compound & case & method & remark & result \\
\hline
low-density non-crystalline InGaZnO$_{4}$ (mass density 4.75 g/cm³) & O vacancy holding one H (charge 0; as H on metal; the missing O was bonded to 1 In and 3 Zn; nearest metals Zn at 1.8 Å, Zn at 1.9 Å, In at 2.1 Å, Zn at 2.3 Å and Zn at 3.4 Å) & r²SCAN & not checked against measurements; a learned potential made the glass; this form is never the stable one in HSE06 & standard deviation of the full EPR spectrum due to In, Ga and H hyperfine splittings 13.7 mT; standard deviation of the complete electron paramagnetic resonance line shape from hyperfine coupling to all indium, gallium and hydrogen nuclei but the single largest contributor 10.0 mT; unpaired-spin participation ratio relative to the cell size (about 170 atoms) 0.047 \\
amorphous In-Ga-Zn-O (In:Ga:Zn = 1:2:1) & O vacancy holding one H (charge 0; as H on metal; the missing O was bonded to 2 Ga and 1 Zn; nearest metals Zn at 1.7 Å, Ga at 1.9 Å, Ga at 1.9 Å, Ga at 3.1 Å and Zn at 3.3 Å) & HSE06 on r²SCAN geometries & not checked against measurements; a learned potential made the glass; it may ionize in a larger cell; this form is never the stable one in HSE06 & standard deviation of the full EPR spectrum due to In, Ga and H hyperfine splittings 93.5 mT; standard deviation of the complete electron paramagnetic resonance line shape from hyperfine coupling to all indium, gallium and hydrogen nuclei but the single largest contributor 29.9 mT; unpaired-spin participation ratio relative to the cell size (about 170 atoms) 0.038 \\
amorphous gallium-zinc oxide (1:2 Ga:Zn) & O vacancy (charge +1) & HSE06 on r²SCAN geometries & not checked against measurements; a learned potential made the glass; such forms are almost never the stable ones; some sites may ionize in a larger cell; some sites aren't minima in HSE06 & standard deviation of the full EPR spectrum due to In, Ga and H hyperfine coupling, averaged over 29 sites 53.6 mT; lowest root-mean-square width of the overall ESR hyperfine envelope from In, Ga and H nuclei among 29 sites 1.0 mT; highest root-mean-square width of the overall ESR hyperfine envelope from In, Ga and H nuclei among 29 sites 151.0 mT; SD (1σ) of the rms width of the whole EPR hyperfine pattern (In, Ga and H nuclei, 29 sites) 37.8 mT \\
amorphous In-Ga-Zn oxide (In:Ga:Zn = 1:1:2) & O vacancy holding one H (charge 0; as H on metal; the missing O was bonded to 1 In, 1 Ga and 1 Zn; nearest metals In at 2.0 Å, Zn at 2.2 Å, Ga at 2.4 Å, Zn at 3.1 Å and Zn at 3.2 Å) & HSE06 on r²SCAN geometries & not checked against measurements; a learned potential made the glass; it may ionize in a larger cell; this form is never the stable one in HSE06 & standard deviation of the full EPR spectrum due to In, Ga and H hyperfine splittings 234.3 mT; standard deviation of the complete electron paramagnetic resonance line shape from hyperfine coupling to all indium, gallium and hydrogen nuclei but the single largest contributor 151.4 mT; unpaired-spin participation ratio relative to the cell size (about 160 atoms) 0.029 \\